Simulation summary

MgHg2Te3 [Imm2], at 6 GPa; LDA (remark: without LO-TO splitting); highest-frequency Γ mode without LO–TO splitting 315 cm-1